{"formula": "BeAu2SnS4", "sg": "I-4", "case": "on the lattice of BeAg2SnS4", "xc": "HSE06", "calculated E_gap [eV]": 0.9}
{"formula": "YZn3Ni2", "sg": "Cmmm", "xc": "r2SCAN+rVV10", "ΔEf [eV per atom]": -0.4}
{"formula": "Rb2Fe3IrAs4", "sg": "C222", "xc": "PBEsol", "remark": "doubtful", "ν_VRH": 0.264, "polycrystalline longitudinal elastic wave velocity vl [km/s]": 3.627, "isotropic aggregate VS [km/s]": 2.054, "elastic Debye temperature θD [K]": 248.3}
{"formula": "MgZnO2", "sg": "I41/amd", "xc": "PBEsol", "volume [Å³/atom]": 10}
{"formula": "MgCdHg3Te5", "sg": "R3m", "xc": "PBEsol", "Voigt–Reuss–Hill shear modulus [GPa]": 13.25, "isotropic Young's modulus in the Voigt–Reuss–Hill (VRH) scheme [GPa]": 35.83, "elastic stiffness constant C11 [GPa]": 63.11, "elastic stiffness constant C12 [GPa]": 32.36, "elastic stiffness constant C13 [GPa]": 27.17, "elastic stiffness constant C33 [GPa]": 63.95}
{"formula": "Ti3RuCu4", "sg": "P4/mmm", "xc": "MACE-MPA-0 (machine-learned potential)", "bulk modulus K [GPa]": 153}
{"formula": "In4PAs2Sb", "sg": "Pmm2", "xc": "PBEsol", "ΔEf [eV per atom]": -0.1}
{"formula": "LiNbO3-type zinc metastannate", "case": "+1.5% strain applied along the [1-100] axis", "xc": "AK13", "average high-frequency dielectric constant": 4.064, "directionally averaged long-wavelength refractive index": 2.016}